Calculated properties

Task: estimate the r2SCAN meta-GGA result for the Mn-Pt-Zn compound MnPt5Zn6 in Cmmm.
Answer: largest sphere-integrated spin magnetisation 3.91 μB

Task: estimate the r2SCAN meta-GGA result for Eu2LuNbO6 in P21/c.
Answer: largest sphere-integrated spin magnetisation 6.62 μB and total energy of the lowest non-AM ordering minus that of the lowest AM ordering -4.0 meV per magnetic atom